Calculated properties

Zr3Au [P4/mmm, No. 123] was studied in GGA-PBEsol (remark: doubtful), where its mean Fermi velocity equals 2.847 10⁵ m/s.
Mg2InN [R-3m] was studied in TM (remark: doubtful), where its mean Fermi velocity equals 5.410 10⁵ m/s.